Calculations on a regular Si-Si bond with added Cl near the SiO$_2$/Si(001) interface (model 3) (depth in Si = 1.6 Å, relative to interface 1) with r²SCAN (remark: one site in one model; one charge is only metastable; the passivant doesn't stay bonded at the defect; the defect moves or rebonds away from this site; its depth differs with its charge; the same calculation in HSE06 missed its lab check) yield a transition level above valence band of Si (+1/0) of -0.05 eV.
With TASK, we obtain for an O vacancy near the interface of HfO2/SiO2 on Si(001) (model 2) (1.1 Å into the amorphous HfO2 from interface 3, the second interface of SiO2 with HfO2, at a site bonded to 2 Hf + 1 Si) (remark: one site in one model; one charge is only metastable; includes a wider rearrangement of the stack; not converged with the cell's size; a lower structure may be missing; the same calculation in HSE06 missed its lab check) a transition level above valence band of Si (+2/+1) of 1.96 eV.